Calculated properties

At the hybrid DFT (HSE06) level, the (10-10) surface plane of GeOsSc (space group #189) (12.0 Å thick layer) (remark: doubtful: it includes the strain energy of another functional's geometry) shows a specific surface energy of 2.36 J/m². At the PET-OMat-S (machine-learned potential) level, Al₂CuSc₃ (space group #123) shows a volume of 18.7 Å^3/atom.